Computed values

compound & functional & remark & migration barrier of the pair of substitutional Co and a vacancy on Cu sites (along [1-10]) [eV] & migration barrier of the pair of substitutional Co and a vacancy on Cu sites (along [11-2]) [eV] \\
\hline
Co diffusion along the Σ3 (111)[1-10] symmetric tilt grain boundary in fcc Cu & RPBE & the same calculation in r2SCAN missed its lab check & 0.84 & 0.84 \\